Simulation summary

With rev-vdW-DF2, we obtain for atomic Cu adsorbed on Al-terminated θ-CuAl2(001) precovered with 8.2 Cl per nm² (periodic surface cell of 1.46 square nanometres) (remark: the surface itself rearranges; an adsorbed atom has sunk below the surface) a d_min(Cu–Al), adsorbate Cu to surface Al of 2.35 angstrom and a shortest bond from adsorbate Cu to surface Cu of 2.64 angstrom.